| Crystal | Symmetry | Case | Theory | Minimum Mo–Mo separation [Å] |
|---|---|---|---|---|
| Ta4Cr7Mo intermetallic | C222_1, #20 | middle impurity pair | DFT (r2SCAN) | 4.264 |
| Hf10MoGe5 | Pm | middle pair | DFT (r2SCAN) | 4.146 |